DFT results

TiPt3Te8 (P-3m1, #164), neutral Te vacancy (site 1 of 4), supercell size: 36 atoms, reference: pure elements by optB88-vdW (remark: doubtful: it includes the strain energy of another functional's geometry) → formation energy 1.74 eV
Li2BaNb2O7 (I4/mmm, #139), neutral Nb antisite on the Li site, supercell size: 24 atoms, reference: pure elements by DFT-PBEsol → formation energy 1.06 eV